Computed values

According to DFT-HSE06, a substitutional Au impurity at the Te site in α-tellurium(IV) oxide (remark: a further charge may be stable) has a highest stable charge of 1 e.
According to PW6B95-D3(BJ)//ωB97X-D3(BJ), the encounter complex of the gas-phase protolysis MoOCl4 + CH3C(O)OH → MoO(CH3C(O)O)Cl3 + HCl (multiplicity = 1) (remark: not checked against measurements) has an enthalpy at 298 K relative to the separated reactants of -67.2 kJ/mol.